Simulation summary

Compound & Space group & Functional & Formation enthalpy [eV/atom] \\
\hline
hexagonal Sr$_2$Ag$_6$Al$_3$Ga & P$\bar{6}$m2 & r2SCAN & -0.2 \\
tetragonal W$_4$Ru & I4/mmm & rev-vdW-DF2 & 0.2 \\
Cu2RhAl3 & Cmmm & PBEsol & -0.5 \\
chalcopyrite BeSiAs$_2$ & - & MS-B86bl & -0.3 \\